With DFT-r2SCAN, we obtain for Si at the Σ9 (221)[1-10] symmetric tilt grain boundary in fcc Ir (interstitial, 1.13 solute atoms per nm²) a closest Si-Ir approach of 2.24 Å, a silicon solute charge by Bader partitioning of 1.92 e and an extra boundary-normal displacement of the grains compared with the clean boundary (positive = expansion) of 0.12 Å.